[r2SCAN with HSE06 band edges] Dy2O3 [Ia-3], As on O's site, in the growth that favours it most (remark: further charges may be stable): formation energy with the Fermi level at midgap = 3.22 eV
[r2SCAN with HSE06 band edges] ZnSn2O5 [Cmcm], Fe on Sn's site, in the growth that favours it most (remark: further charges may be stable): formation energy with the Fermi level at midgap = 0.92 eV
[r2SCAN with HSE06 band edges] Ca2Ge7O16 [No. 117], V_Ge center, 2d (0, 0.5, 0.5), growth limit minimizing the defect's ΔHf (remark: further charges may be stable): formation energy with the Fermi level at midgap = 4.30 eV
[r2SCAN with HSE06 band edges] argyrodite Ag8GeS6, H_i center, growth conditions giving the lowest defect formation energy: formation energy with the Fermi level at midgap = 0.98 eV
[r2SCAN with HSE06 band edges] YCuS2 [No. 62], Cr_Cu center, growth conditions giving the lowest defect formation energy: formation energy with the Fermi level at midgap = 1.69 eV
[r2SCAN with HSE06 band edges] ZnInGaO4 [No. 160], Y_Zn center, growth conditions giving the lowest defect formation energy (remark: further charges may be stable): formation energy with the Fermi level at midgap = -0.52 eV
[r2SCAN with HSE06 band edges] Ba(OH)Br [No. 62], N_O center, growth conditions giving the lowest defect formation energy: formation energy with the Fermi level at midgap = 3.33 eV
[r2SCAN with HSE06 band edges] Tb3CuSiSe7 [No. 173], V_Tb center, growth conditions giving the lowest defect formation energy (remark: further charges may be stable): formation energy with the Fermi level at midgap = 0.61 eV
[r2SCAN+rVV10 with HSE06 band edges] C19H9F6O3P [No. 167], V_O center, Δμ from equilibrium with the host's decomposition products: formation energy with the Fermi level at midgap = 0.72 eV
[r2SCAN with HSE06 band edges] Sr3MoO6 [No. 14], Mo_Sr center, lattice site 2a (0 0 0), growth environment most favourable for its incorporation (remark: further charges may be stable): formation energy with the Fermi level at midgap = -5.14 eV
[r2SCAN+rVV10 with HSE06 band edges] CaGa2Se4 [No. 97], Ca_Ga center, growth conditions giving the lowest defect formation energy (remark: further charges may be stable): formation energy with the Fermi level at midgap = 1.55 eV
[r2SCAN+rVV10 with HSE06 band edges] BiSb7Te12 [No. 12], Bi_i center, growth conditions giving the lowest defect formation energy (remark: further charges may be stable): formation energy with the Fermi level at midgap = 2.00 eV